Computed values

r2SCAN+rVV10 gives YTl2KBr6 in R3, No. 146 an electron mass (in the ab plane) of 2.8 m_e and an electron mass (along c) of 1.2 m_e.
r²SCAN predicts that GaZn4Rh5 in P4/mmm, No. 123 has a plasma frequency of 6.28 eV, a rms Fermi velocity of 7.32 ×10⁵ m/s, a resistivity times mean free path of 9.39 ×10⁻¹⁶ Ω m², a lowest plasma frequency of 5.34 eV, a highest plasma frequency of 6.71 eV and a resistivity times mean free path along best axis of 8.18 ×10⁻¹⁶ Ω m².